clean Mo(110) surface, surface Mo atom (bonded to 10 Mo, and to C of the adsorbate; level with the adsorbate-free surface's top heavy atom; one of 4 alike) beside reacted HfCp2Me2 (split into C11H13Hf (on Mo) and CH3 (on Mo)), surface coverage 0.89 nm⁻² by RPBE ΔSCF on r²SCAN+rVV10 geometries (remark: its lab check passed, but had no case like this; other products may be lower) -> Mo 3d5/2 core-level binding energy relative to EF (calibrated against one experimental peak) 227.72 eV, Mo 3d5/2 BE shift from the substrate signal -0.17 eV